Computed values

| compound | space group | case | theory | remark | result |
|---|---|---|---|---|---|
| ordered Sn0.3Ge0.1Si0.6 | R3m | - | LAK | doubtful: it includes the strain energy of another functional's geometry | E_f 0.2 eV per atom |
| ordered In0.6Al0.4P | I-4m2 | - | DFT-r2SCAN | - | length of lattice vector a 4.050 Å; lattice constant c 28.70 Å; mass density 3.904 g/cm³; average nearest-neighbor distance ⟨dNN⟩ 2.467 Å; distance from indium to the closest atom in its first coordination shell 2.534 Å; longest In bond length in the first coordination shell 2.544 Å |
| Sc2GeO | P63/mmc | - | MS-PBEl | - | E_f -1.7 eV per atom |
| Ca3Sn2O7 | Cmmm | - | DFT-PBEsol | - | hole effective mass mh* harmonically averaged over directions 1.073 m0 |
| TiTa2Cr | P4/mmm | - | DFT (LDA) | - | lowest Γ-point phonon frequency excluding acoustic modes (imaginary reported as negative) 74.40 cm-1 |
| Nb3In | P4/mmm | - | DFT-HSE06 | - | E_f -0.1 eV per atom |
| ordered Rb0.6Li0.4I | Immm | - | DFT-r2SCAN | - | average electron effective mass 0.32 m0 |
| TiRuPdGa | I-4m2 | constrained to the ZrRuPdGa lattice | DFT-r2SCAN | - | N(E) within ~0.2 eV of EF 0.335 states/eV per atom; mean Fermi velocity ⟨vF⟩ 5.491 10⁵ m/s; directionally averaged bare plasma frequency 4.177 eV; in-plane Drude plasma frequency 1.385 eV; Drude ħω_p (c-axis component) 6.965 eV; ρ × λ (directional average) 16.54 10⁻¹⁶ Ω m² |
| Sr2PtH4 | I4/mmm | (001) plane strained biaxially by -2% | DFT-HSE06 | - | calculated minimum direct band gap 1.750 eV; E_strain 3.601 meV atom⁻¹; average of the two in-plane principal stresses (tension taken as positive) -2.013 GPa |
| CdAlSbS | R3m | - | PET-OMAD-S (machine-learned potential) | - | cell volume per atom 27 Å³ per atom |
| TaNbCo6Al4 | I4/mmm | - | DFT-PBEsol | - | lowest Γ-point phonon frequency excluding acoustic modes (imaginary reported as negative) 103.3 cm-1 |
| Zn2N | Pnnm | - | DFT (LDA) | - | cell volume per atom 11 Å³ per atom |